Simulation summary

r2SCAN+rVV10 predicts that an isolated slab of 10 cation layers cut parallel to the (010) plane of β-Ga₂O₃ (space group C2/m) (indexed on a 12.2 × 3.0 × 5.8 Å cell, in-plane lattice relaxed, with areas as cut, bare) (remark: not checked against measurements) has an ε_min (in-plane principal, vs. bulk, tensile > 0) of -2.73 %, a first principal in-plane strain εI vs. bulk (positive = tensile) of 1.37 % and a stabilization from relaxing the in-plane cell of 9.1 meV per cation.
r2SCAN+rVV10 gives a free-standing Hf₀.₅Zr₀.₅O₂ slab (parent phase: tetragonal P42/nmc, orientation: (101), cation layers: 3) (indexed on a 3.6 × 3.6 × 5.2 Å cell, Hf and Zr in alternate planes, in-plane lattice relaxed, with areas as cut, bare) (remark: not checked against measurements) an ε_min (in-plane principal, vs. bulk, tensile > 0) of -6.38 % and a first principal in-plane strain εI vs. bulk (positive = tensile) of -4.85 %.